Compound; Symmetry; Theory; Remark; ΔH_mix relative to CuCl (F-43m) and CuBr (F-43m) [meV atom⁻¹]
tetragonal Cu2BrCl; P-4m2; DFT-LDA; doubtful: it includes the strain energy of another functional's geometry; 3.965